GGA-PBEsol run on OSrTeZn in No. 186, (11-20) surface, 10.4-Å-thick slab finished: electron affinity = 2.31 eV
GGA-PBEsol run on CsS3V in No. 2, (110) surface, 9.9-Å-thick slab finished: electron affinity = 3.76 eV